Calculations on the band of the O-H stretch of OH bonded to Si (one mode per cell) at the reacting site after the step O-H* + RuCpEt(CO)2 → O-Ru(C5H5)(CO)2* + C2H6 on hydroxylated α-cristobalite SiO2(101) (single silanols, 4.9 OH/nm²) (slab model with a cell area of 1.6 nm²) with rev-vdW-DF2 (remark: such values missed their lab check in r2SCAN+rVV10; the product may have lower forms) yield a vibrational frequency in the harmonic approximation of 3655 cm⁻¹.